DFT results

## InS [R-3m], sheet, 2 layers
OFR2 results
electron band mass: 0.22 m₀

## Ag4ZnIn2 [C2/m], (100) surface, 11.9 Å film
PET-OMat-S (machine-learned potential) results
surface energy per unit area: 0.56 J/m2

## orthorhombic GaBNP [#26]
r2SCAN+D3(BJ) results
calculated largest spacing between adjacent energy levels near the Fermi level: 0.764 eV
calculated occupied-unoccupied gap: 0.764 eV

## orthorhombic MgH<sub>2</sub>OCl<sub>2</sub> [#62]
GGA-PBEsol results
ΔH<sub>f</sub>: -1.56 eV/atom
experimental value: formation enthalpy -231.15 kcal/mol